DFT results

- hexalithium uranate (Li6UO6) in R-3m, no. 166: r2SCAN meta-GGA electron Fröhlich coupling constant 9.24, mean polar LO phonon energy 89 meV
- CdGa4P4S in R3m, no. 160, holes: HSE06 + spin-orbit coupling Seebeck coefficient α for a doping density of 1e+18/cm³ at 300 K 469 μV/K, Seebeck coefficient α for a doping density of 1e+19/cm³ at 300 K 280 μV/K, Seebeck coefficient α for a doping density of 1e+20/cm³ at 300 K 126 μV/K, Seebeck coefficient α for a doping density of 1e+21/cm³ at 300 K 38 μV/K
- K2BeO2 in P21/c, no. 14: r2SCAN meta-GGA maximum phonon frequency 1184 cm-1, phonon band center 344 cm-1, equivalent Debye temperature for the first phonon frequency moment 660 K, max. phononic bandgap width 160 cm-1, E_ZPE 64.0 meV atom⁻¹, c_v at 298 K 0.810 J/(g K)
- C8H8Cl2CoN4 in I4122, no. 98: r²SCAN+rVV10 and HSE06 wavenumber of the most intense infrared band 1421 cm-1, maximum IR mode intensity 460 km/mol, IR intensity summed over all modes 1947 km/mol, highest polar LO phonon frequency 3224 cm-1
- Dy3WO6(BO3) in P63, at 600 K: r2SCAN meta-GGA phonon frequency below which 50% of the heat is carried for a grain size of 100 nm 54 cm-1, phonon frequency below which 90% of the heat is carried for a grain size of 100 nm 313 cm-1
- thallium(I) orthoborate (Tl3BO3) in P63/m, no. 176: r2SCAN meta-GGA (remark: without LO-TO splitting) highest-frequency Γ mode without LO–TO splitting 1211 cm-1
- TlHPO3 in P21/c, no. 14: r2SCAN meta-GGA highest polar LO phonon frequency 2760 cm-1
- Ca3MgMnO6 in R-3c, no. 167: r²SCAN+U root-mean-square displacement of Ca along one axis at 0 K 0.045 angstrom, root-mean-square displacement of Mg along one axis at 0 K 0.050 angstrom, root-mean-square displacement of Mn along one axis at 0 K 0.034 angstrom, root-mean-square displacement of O along one axis at 0 K 0.056 angstrom
- MoSb2O6 in P-1, no. 2, holes: r²SCAN + spin-orbit coupling Seebeck coefficient α for a doping density of 1e+18/cm³ at 600 K 706 μV/K, Seebeck coefficient α for a doping density of 1e+19/cm³ at 600 K 507 μV/K, Seebeck coefficient α for a doping density of 1e+20/cm³ at 600 K 310 μV/K, Seebeck coefficient α for a doping density of 1e+21/cm³ at 600 K 117 μV/K
- CuU3O10 in P-1, at 600 K: r2SCAN meta-GGA third-order force as a percentage of the second-order force for classical thermal displacements 23, percentage contribution of four-phonon processes to the scattering of heat-carrying phonons 18, coherence contribution to lattice thermal conductivity in percent 22
- NaYMgWO6 in P21, no. 4, at a temperature of 600 K: r2SCAN meta-GGA phonon thermal conductivity 2.5 W m⁻¹ K⁻¹, κ_L (isotopically pure) 2.5 W m⁻¹ K⁻¹, lattice thermal conductivity including grain-boundary scattering (100 nm grains) 2.1 W m⁻¹ K⁻¹, lattice thermal diffusivity α_L 0.75 mm²/s, constant-volume heat capacity 3.36 MJ/(m³ K), heat-capacity-weighted mean anharmonic linewidth relative to frequency (%) 5.3
- zinc silicon nitride (ZnSiN2) in I-42d, no. 122, at a temperature of 600 K: r2SCAN meta-GGA phonon thermal conductivity along the a axis 21 W m⁻¹ K⁻¹, b-axis lattice thermal conductivity 21 W m⁻¹ K⁻¹, lattice thermal conductivity along the c axis 23 W m⁻¹ K⁻¹